First-principles data

underdense amorphous InGaZnO4 of density 5.24 g/cm³, Ga atom (bonded to 4 O at 1.81 to 1.90 Å), undefected host, quenched structure no. 1 by r2SCAN (remark: such values missed their lab check; a learned potential made the glass) → ⁷¹Ga quadrupolar coupling constant C_Q 29.1 MHz, quadrupole asymmetry parameter η 0.31